Computed values

Compound, Space group, System, Theory, Result
Ti4BiN2S, "P-6m2, hexagonal", -, r2SCAN, ε_2^inter(3 eV) 9.0; ε_2^inter(5 eV) 10
V2MnTe6, "C2/m, monoclinic", -, r²SCAN+rVV10, elastic constant C44 20.5 GPa; elastic constant C55 11.6 GPa; elastic constant C66 25.1 GPa; elastic constant C15 2.6 GPa; elastic constant C25 3.4 GPa; elastic constant C35 9.1 GPa
Fr2RbGdF6, Fm-3m, -, r2SCAN, avg. Bader charge (Fr) 0.94 e; avg. Bader charge (Rb) 0.90 e; avg. Bader charge (Gd) 2.29 e; avg. Bader charge (F) -0.84 e
Nb3FeS6, "P6322, hexagonal", -, r2SCAN, "bare conduction-electron plasma energy E_p 1.48 eV; lowest plasmon energy 21.75 eV; solar-weighted absorptance of an optically thick sample 66 %; light transmittance τ_v of a 10 nm layer 40 %; mean ε2 over 800–2500 nm (interband only, no Drude term) 6.2"
Ru2Sc2Si2C, "C2/m, monoclinic", -, r2SCAN, partial DOS of Sc 3d states at E_F per eV and Sc atom 0.71; partial DOS of Ru 4d states at E_F per eV and Ru atom 0.57; partial DOS of Si 3p states at E_F per eV and Si atom 0.27; partial DOS of C 2p states at E_F per eV and C atom 0.15
Ga2AgSr5, "I4/mcm, tetragonal", -, r2SCAN, real part of the dielectric function at 633 nm -5.5; imaginary permittivity ε″ at 633 nm 14
Ta5Se2, I4/mmm, -, r²SCAN+rVV10, "mean ε2 over 800–2500 nm (interband only, no Drude term) 27"
AuCrSnS3, Cmcm, -, r2SCAN, number of 5d electrons per gold atom in filled states 9.5; barycentre of the filled part of the Au 5d band referenced to the valence band edge E_v -4.12 eV; number of 3d electrons per chromium atom in filled states 4.7; barycentre of the filled part of the Cr 3d band referenced to the valence band edge E_v -2.66 eV; number of 5s electrons per tin atom in filled states 1.7; barycentre of the filled part of the Sn 5s band referenced to the valence band edge E_v -6.16 eV
Au2BaSbAs, "P21/m, monoclinic", -, r²SCAN+rVV10, number of 5p electrons per antimony atom in filled states 4.0; occupied Sb 5p band centre relative to E_F -3.15 eV; number of 4s electrons per arsenic atom in filled states 1.9; occupied As 4s band centre relative to E_F -10.97 eV; number of 4p electrons per arsenic atom in filled states 3.9; occupied As 4p band centre relative to E_F -3.42 eV
SrRhPdSn2, I-4m2, 119Sn Mössbauer spectrum, r2SCAN, "δ_IS (Sn, rel. to CaSnO3 or SnO2) 1.82 mm/s; nuclear quadrupole splitting of Sn -0.89 mm/s; main component V_zz of the EFG tensor at Sn 9.74 ×10²¹ V/m²; asymmetry parameter of the electric field gradient at Sn 0.78"
AlPtSr, "Pbcm, orthorhombic", -, r2SCAN, number of 5d electrons per platinum atom in filled states 9.2; occupied Pt 5d band centre relative to E_F -3.54 eV; number of 3p electrons per aluminum atom in filled states 2.4; occupied Al 3p band centre relative to E_F -3.13 eV
MnGdCl6, "C2, monoclinic", -, r²SCAN+U+rVV10, VBM offset between the two spin channels 0.81 eV; E_CBM(opposite spin) − E_CBM 2.68 eV
ordered AgTe1.5S0.5, "Cc, monoclinic", -, r²SCAN+rVV10, number of 3p electrons per sulfur atom in filled states 4.7; barycentre of the filled part of the S 3p band referenced to the valence band edge E_v -3.67 eV
Zn2AgCa5, "I4/mcm, tetragonal", -, r2SCAN, lightness in the CIE L*a*b* color space 89; CIELAB red-green coordinate a* 0.00; b* value -1; metric chroma C*_ab 1
Al2MnHf, "Cmcm, orthorhombic", -, r2SCAN, formation enthalpy -0.36 eV per atom
MnNi2Se6, "C2/m, monoclinic", -, r²SCAN+rVV10, volume per atom 19.9 Å^3/atom
Ca2MnIr3, R-3m, -, r2SCAN, magnitude of the Mn quadrupole coupling constant 61.9 MHz; highest nuclear quadrupole resonance frequency of manganese 18.5 MHz
TlMn2S4, P2/m, -, HSE06, calculated energy gap for one spin direction 1.59 eV
CsTlTiO3, Cmcm, -, HSE06, calculated band gap E_g 4.04 eV
AuRhHf2, "C2/m, monoclinic", -, r2SCAN, 400–700 nm absorption cross section per volume of a sphere in water in the small-particle limit 17 μm²/μm³; 700–1350 nm absorption cross section per volume of a sphere in water in the small-particle limit 4.6 μm²/μm³
FeVTa2, "P4/mmm, tetragonal", -, r2SCAN, net magnetic moment μ 0.01 μ_B/atom
BaTiAs2O8, "P-3, trigonal", -, r2SCAN, effective mass of electrons 3.40 mₑ
Mn2O5P, "C2/c, monoclinic", -, r²SCAN+U, formation enthalpy -2.30 eV per atom
Ti6Bi2N, P-3m1, -, r2SCAN, net magnetic moment μ 0.00 μ_B/atom